We ran ωB97X-D3(BJ) on the pre-reactive complex of the abstraction ScCl$_{3}$ + GeH$_{3}$ → ScCl$_{2}$ + GeH$_{3}$Cl in the gas phase (S = 1/2) and found that its Sc–Cl distance (bond broken in the reaction) is 2.29 Å, its Mayer bond order of the reaction's scissile Sc–Cl bond is 1.05, its germanium–chlorine distance for the bond that the reaction forms is 3.64 Å and its Mayer bond order for the germanium–chlorine bond established in the course of the reaction is 0.00. We ran PBEsol + harmonic transition-state theory on rescaled r²SCAN geometries and vibrations on He$_\text{i}$ migration in rhodium silicide (RhSi) in No. 62 (kick-out of Si by He, fastest direction [010], p(He) = 1 bar, dilute limit, no compound formation) (remark: not checked against measurements) and found that its log₁₀[Φ/(atoms m⁻¹ s⁻¹)] at 100 °C is -46.9, its log₁₀[Φ/(atoms m⁻¹ s⁻¹)] at 400 °C is -18.8 and its log₁₀[Φ/(atoms m⁻¹ s⁻¹)] at 800 °C is -5.8. When a surface O atom (bonded to 3 Hf, and to Ti of the adsorbate; 1.2 Å below the adsorbate-free surface's top heavy atom) beside intact adsorbed Ti(OiPr)4 on hydroxylated monoclinic HfO2(-111), with 2.3 terminal OH and 2.3 bridging OH per nm² (coverage 0.57 per nm²) is calculated with r²SCAN+rVV10, the length of the shortest oxygen–hafnium bond is 2.19 Å, the d$_{max}$(O–Hf) is 2.27 Å and the O–Ti bond length to the adsorbate is 2.13 Å. We ran harmonic transition-state theory on RPBE//rev-vdW-DF2 on SiHI$_{2}$* → SiI$_{2}$* + H* on the Si/Ti-terminated C54-TiSi$_{2}$(131) surface (lattice parameters a < b < c) (remark: a lower path, on which other bonds change too, may exist) and found that its log10(k$_{f}$/s⁻¹) at 200 °C is 2.8, its log10(k$_{f}$/s⁻¹) at 300 °C is 4.6, its log10(k$_{f}$/s⁻¹) at 400 °C is 6.0 and its log10 of the reverse rate constant in s⁻¹ at 300 °C, per site at unit coverages is 7.6. We ran HSE06-D3(BJ)//r²SCAN+rVV10 on the reaction Zn-O-H* + SiCl4 → Zn-O-SiCl3* + HCl (next cycle's ligand exchange; following O-H* + ZnMe2 → O-ZnMe* + CH4 and then O-ZnMe* + H2O → O-Zn(OH)* + CH4; the grafted Zn is bonded to one O and one OH of the surface) on OH-terminated α-cristobalite SiO$_{2}$(101) with 4.9 OH nm⁻² as single silanols (cell area 1.63 nm²) and found that its calculated HOMO–LUMO gap of the thin slab before reaction (including surface states) is 6.74 eV, its E$_{HOMO}$ (slab, vs. vacuum, before reaction) is -8.38 eV and its vacuum-aligned lowest empty level of the slab before the surface reaction is -1.64 eV. We ran HSE06-D3(BJ)//r²SCAN+rVV10 on the ligand transfer F* + Al(CH3)3 → CH3* + AlF(CH3)2, which hands CH3 to a top Al atom (originally bonded to 2 O and 2 F; already with 2 CH3 in place of as many F) on F-terminated α-Al$_{2}$O$_{3}$(0001) (10.2 F/nm²) (1.37 nm² supercell) (remark: not checked against measurements; other bonds change too; the product has a lower form; the starting surface has a lower form) and found that its energy change of reaction, separated reactants to products after desorption is 3.00 eV and its product desorption energy is 2.40 eV. When strontium fluoride (SrF$_{2}$) in No. 225 (CaF2-type, under pure shear stress on (001) along [100]) is calculated with r2SCAN meta-GGA, the energy increase ΔE relative to the unsheared crystal at 1.4% shear strain is 0.3 meV atom⁻¹, the energy increase ΔE relative to the unsheared crystal at 3.5% shear strain is 2.0 meV atom⁻¹, the energy increase ΔE relative to the unsheared crystal at 7% shear strain is 8.1 meV atom⁻¹, the energy increase ΔE relative to the unsheared crystal at 10.5% shear strain is 18.3 meV atom⁻¹, the energy increase ΔE relative to the unsheared crystal at 14% shear strain is 32.7 meV atom⁻¹ and the energy increase ΔE relative to the unsheared crystal at 17.5% shear strain is 51.2 meV atom⁻¹. We ran HSE06 on r²SCAN geometries on a Zn atom (with a share of the trapped electrons; neighbours O at 1.95, 1.98 and 2.02 Å; nearest metal In at 2.63 Å; 2.2 Å from the defect) at an O vacancy holding one H (charge -1; as H on metal; the missing O was bonded to 1 In, 1 Ga and 1 Zn; nearest metals Ga at 1.7 Å, In at 2.0 Å, Zn at 2.2 Å, Ga at 3.2 Å and Ga at 3.7 Å) in amorphous phase of In-Ga-Zn-O with 1:4:1 cation stoichiometry (remark: such values missed their lab check; a learned potential made the glass; metals trap two of the electrons, and in HSE06 such forms are almost never as stable as charge +1; the sign means little, as η is near 1) and found that its zinc-67 quadrupolar coupling C_Q is 25.1 MHz and its quadrupolar asymmetry parameter η$_{Q}$ is 0.97. When the aqueous Cd(OH)(H$_{2}$O)$_{2}$-SH + HBr reaction (Cd–S cleavage, CdS cluster model) (3 additional explicit water molecules, 1 M preassociated etchant, incoming ligand binds to the metal first) is calculated with ωB97M-V/SMD//B3LYP-D4 (remark: this method missed its lab check; the metal has fewer neighbors than in many solids, so may react far more easily than its film; the metal may hold too few waters; ωB97M-V's barriers on metals are below measured ones), the activation free energy at 25 °C (largest rise from the reactants or any earlier minimum) is 54.3 kJ/mol and the log10 of the Eyring rate constant per bond (s⁻¹) at 25 °C and 1 M preassociated etchant is 3.3. When a nearest-neighbor Al$_\text{C}$–Be$_\text{C}$ pair in carbon (C) in No. 227 (most stable geometry for each charge state) is calculated with r2SCAN meta-GGA, the algebraically smallest eigenvalue of P$_{ij}$, the elastic dipole tensor, in the -1 charge state with E$_{F}$ at the valence-band edge (positive if the crystal expands) is 7.0 eV, the middle principal elastic dipole moment at charge -1, Fermi level at VBM (sign convention: positive expands the crystal) is 39.1 eV and the largest principal value of the elastic dipole tensor in charge state -1 with the Fermi level at the VBM (positive for lattice expansion) is 39.1 eV. We ran r2SCAN meta-GGA on a vacant oxygen site near the boundary between amorphous SiO$_{2}$ and the ($\bar{2}$01) face of β-phase Ga$_{2}$O$_{3}$ (1.0 Å into the β-Ga2O3 from interface 1, total charge +2, reaction: H in the O vacancy + H on a nearby anion → the vacancy + H2) (remark: one path at one site in one model; not checked against measurements) and found that its forward activation energy is 2.32 eV, its barrier height for the reverse reaction is 0.06 eV and its reaction energy is 2.26 eV. When Ir on Ti's site in Ti2CN in I41/amd (an ordered alloy) is calculated with RPBE on r²SCAN geometries (remark: not checked against measurements), the solution energy of Ir relative to bulk Ir and bulk Ti is 4.97 eV. When the reaction Al(CH3)2Cl* → Al(CH3)2* + Cl* on Al/Ni-terminated NiAl(110) precovered with 3.0 Me-amd per nm² (1.64 nm² cell, Me-amd: N,N'-dimethylacetamidinate) is calculated with harmonic transition-state theory on RPBE//rev-vdW-DF2 (remark: may be too fast, as any rise to the separated fragments isn't counted), the base-10 logarithm of the reaction probability per incident gas molecule at 300 °C, if not blocked by the layer is -36.7. When an In atom (neighbours O at 2.12, 2.13, 2.14 and 2.14 Å; H at 1.87 Å; nearest metal In at 3.13 Å; 1.87 Å from the defect) at interstitial H (charge -1; as H on metal; nearest metals In at 1.9 Å, In at 2.0 Å, Zn at 2.5 Å, Zn at 2.8 Å and In at 3.0 Å) in amorphous In-Zn oxide (In:Zn = 2:1) is calculated with HSE06 ΔSCF on r²SCAN geometries (remark: not checked against measurements; a learned potential made the glass; usually not the lowest form at this charge; without the cell's charged background, about 0.2 eV higher per unit of positive charge), the ΔBE(In 3d) relative to the In mean in the defect-free film is -0.05 eV. We ran r²SCAN+rVV10 on N substituting for O at the 180° domain wall on (010) in ferroelectric orthorhombic (Pca2_1) HfO$_{2}$ (with the tetragonal pattern kept and the polar layers in register, at +1% biaxial strain across the polar axis, charge -1, defect at (0.25, 0.75, 0.25) of the non-polar parent's cell, 3-fold O site, one defect per 53 Å² of wall) and found that its shortest N bond length at the most stable site at the domain wall is 2.05 Å, its Bader charge of N at its most stable site at the domain wall is -1.76 e, its shortest nitrogen bond in the energetically preferred domain is 2.00 Å and its Bader charge on N in the energetically favored domain is -1.71 e. We ran HISS on a defect pair of vanadium substituting for Si and a C monovacancy in 4H-silicon carbide (C at the h site, Si at the k site, total moment 0 μB for q = -1 and 1 μB for q = -2, metastable geometry for q = -1) (remark: may be a broken-symmetry spin state; this method missed its lab check) and found that its (2−/−) charge transition level above the VBM is 2.61 eV and its (2−/−) charge transition level below the CBM is 1.07 eV. We ran r2SCAN meta-GGA on Zn$_\text{Y}$ in cubic yttria (Y site in a shell of 6 O, mean radius 2.28 Å, charge states +1 and 0 with net moments of 2 μB and 1 μB respectively) (remark: the same atoms are lower as another defect; such energies were too low in their lab check) and found that its vertical emission energy for radiative electron capture at charge state +1 is 3.80 eV. When the elementary step CH$_{3}$C(O)CHC(CH$_{2}$)O* → CH$_{3}$CCHC(CH$_{2}$)O* + O* on the Al/Cu-terminated θ-CuAl$_{2}$(101) surface is calculated with rev-vdW-DF2 (remark: this method missed its lab check), the transition-state energy relative to the adsorbed reactant is 0.59 eV. We ran r²SCAN+rVV10 on the band of the C-C stretch of CH3 bonded to C (mixed with the rock of CH3 bonded to C; the higher in wavenumber of 2 such; 2 modes per cell) at the reacting site after the step N-H* + Hf(NEtMe)4 → N-Hf(NEtMe)3* + HNEtMe on AlN(10$\bar{1}$0) fully covered with Al–NH$_{2}$ and N–H groups (one adsorbate per top-layer Al or N) (0.9 nm² surface cell) (remark: the product may have lower forms) and found that its mean bond distance of the stretching bonds is 1.529 Å. We ran r²SCAN+rVV10 on the reaction Zn-O + CH3OH → Zn-OCH3 + H-O of one molecule with one Zn-O bond in amorphous-phase InGaZnO$_{4}$ (attack on Zn in one ZnO5 unit, breaking a representative 1.99 Å bond to O with 3 Zn and 1 Ga neighbors at 101°, 105° and 132° to that bond) (remark: this method missed its lab check on reaction energies; a learned potential made the glass; other bonds change too; the search is unsure in glasses with a metal) and found that its Gibbs free energy of reaction at 25 °C with each gas at 1 bar is 3.03 eV, its Gibbs free energy of reaction at 400 °C with each gas at 1 bar is 3.74 eV and its Gibbs free energy of reaction at 900 °C with each gas at 1 bar is 4.65 eV. When a single Zr adatom at an A step (with a square microfacet) of Hf(0001) is calculated with RPBE (remark: the same calculation in r2SCAN+rVV10 missed its lab check on barriers; the slab's magnetism may be an artefact), the activation energy for adatom hopping along the foot of the step is 0.606 eV, the descent saddle-point energy for the hop mechanism, relative to the upper-edge adsorption site is 1.561 eV and the E$_{a}$ for step descent by exchange (initial state at the upper step edge) is 0.669 eV. We ran RPBE//rev-vdW-DF2 on the reaction AlH* → Al* + H* on Al-terminated D023-ZrAl3(110) and found that its transition-state energy relative to the adsorbed reactant is 0.39 eV. We ran CCSD(T)//ωB97X-D3(BJ) on the gas-phase ion-pair formation e⁻ + SiF3(OtBu) → SiF2(OtBu)⁺ + F⁻ + e⁻ (remark: not checked against measurements) and found that its thermochemical threshold at 0 K is 11.20 eV. When S_Si at a 60-degree perfect dislocation in silicon (Si) in No. 227 (Burgers vector 1/2⟨110⟩, line along ⟨110⟩, glide plane (111), core structure: glide set, with a 5/7 ring and its core atoms paired along the line, one defect per 15.4 Å of line) is calculated with r2SCAN meta-GGA (remark: this method missed its lab check; the clean dislocation would itself be charged), the defect–dislocation interaction energy at E$_{F}$ = E$_{g}$/2 above the VBM, attraction counted as positive, charge 0 at the core and +1 in bulk is 1.76 eV.